Q: What does rev-vdW-DF2 give for the Hf_{Ir}^{0} defect in Sc2HfIr2 (P-3m1) (45-atom cell, from the pure elements) (remark: doubtful: it includes the strain energy of another functional's geometry)?
A: The formation energy is 4.6 eV.